DFT results

monoclinic MgB<sub>7</sub> (C2/m, monoclinic), Sb on the Mg site (12-fold site), substitution level 1/8 / r²SCAN / substitutional energy 7.49 eV
UGa3 (Pm-3m), Pb substituting for Ga, 1 in 24 / rVV10 / substitutional energy 0.77 eV
tetragonal Zr<sub>2</sub>PdNi<sub>3</sub>In<sub>2</sub> (P-4m2, tetragonal), Y on the Zr site, substitution level 1/8 / HSE / substitutional energy -0.07 eV
Sc4N2Se3 (C2/m), As substituting for N, 1 in 6 / HSE / substitutional energy 2.26 eV
Si3C (P-6m2), N substituting for C, 1 in 8 / r²SCAN / substitutional energy 0.13 eV
triclinic In<sub>3</sub>Ga<sub>3</sub>P<sub>2</sub>As<sub>4</sub> (P1, triclinic), Si on the As site (site 3 of 4), substitution level 1/8 / MS0 (remark: doubtful: it includes the strain energy of another functional's geometry) / substitutional energy 1.63 eV
cubic ZrCoNiSn (F-43m, cubic), Pd on the Co site, substitution level 1/8 / SevenNet-l3i5 (machine-learned potential) / substitutional energy -0.60 eV
triclinic CuWO<sub>4</sub>, Ta on the W site, substitution level 1/4 / r²SCAN (remark: not the ground state) / substitutional energy -0.83 eV
orthorhombic ZrRhPdAu (Pmmm, orthorhombic), Ag on the Pd site, substitution level 1/8 / r²SCAN / substitutional energy 1.73 eV
tetragonal In<sub>5</sub>Al<sub>2</sub>As<sub>7</sub> (I-4m2, tetragonal), Hg on the In site (site 1 of 3), substitution level 1/10 / DFT-LDA (remark: doubtful: it includes the strain energy of another functional's geometry) / substitutional energy 1.07 eV
hexagonal PdAg<sub>3</sub> (P6<sub>3</sub>/mmc, hexagonal), Li on the Ag site, substitution level 1/18 / PET-OMat-S (machine-learned potential) / substitutional energy -0.70 eV
Cr3Ge (Pm-3n), Ga substituting for Ge, 1 in 8 / SCAN+rVV10 (remark: doubtful: it includes the strain energy of another functional's geometry) / substitutional energy 0.35 eV
triclinic Pd<sub>5</sub>S<sub>2</sub> (P-1, triclinic), Cu on the Pd site (10-fold site), substitution level 1/20 / r2SCAN+rVV10 (remark: doubtful: it includes the strain energy of another functional's geometry) / substitutional energy 0.14 eV
orthorhombic TiNb<sub>6</sub>Ga (Amm2, orthorhombic), Zr on the Ti site, substitution level 1/4 / SevenNet-l3i5 (machine-learned potential) / substitutional energy 0.16 eV
tetragonal Hf<sub>3</sub>Te<sub>2</sub> (I4/mmm, tetragonal), Sc on the Hf site (10-fold site), substitution level 1/15 / SevenNet-l3i5 (machine-learned potential) (remark: doubtful: it includes the strain energy of another functional's geometry) / substitutional energy 0.14 eV
cubic CoPt<sub>3</sub> (Pm-3m, cubic), Hf on the Co site, substitution level 1/8 / AM05 (remark: doubtful: it includes the strain energy of another functional's geometry) / substitutional energy -3.64 eV
Ruddlesden–Popper Sr<sub>3</sub>Ti<sub>2</sub>O<sub>7</sub>, W on the Sr site (12-fold site), substitution level 1/12 / GGA-PBEsol (remark: doubtful: the cell isn't fully relaxed) / substitutional energy 8.72 eV
hexagonal NbMoAlC (P6<sub>3</sub>mc, hexagonal), vanadium on the Mo site, substitution level 1/8 / HSE / substitutional energy -0.90 eV
L12 FePt<sub>3</sub> (Pm-3m, cubic), Rh on the Fe site, substitution level 1/8 / AM05 (remark: not the ground state; doubtful: it includes the strain energy of another functional's geometry) / substitutional energy 0.45 eV
TiMo3Ga2C2 (P3m1), W substituting for Mo (site 2 of 3), 1 in 12 / MACE-MPA-0 (machine-learned potential) / substitutional energy 0.34 eV
ZnGeO<sub>3</sub> ilmenite, Ta on the Zn site, substitution level 1/8 / r²SCAN / substitutional energy 1.46 eV
monoclinic In<sub>3</sub>Ga<sub>3</sub>PAs<sub>5</sub> (Pm, monoclinic), Ge on the In site (next to 2 As and 2 P), substitution level 1/6 / PET-OMat-S (machine-learned potential) / substitutional energy 0.85 eV
hexagonal Zr<sub>2</sub>N<sub>2</sub>Se (P6<sub>3</sub>/mmc, hexagonal), Ge on the N site, substitution level 1/16 / r2SCAN+D3(BJ)-ATM / substitutional energy 6.76 eV
tetragonal perovskite BaTiO<sub>3</sub>, Sr on the Ba site, substitution level 1/8 / GGA-PBEsol / substitutional energy -0.10 eV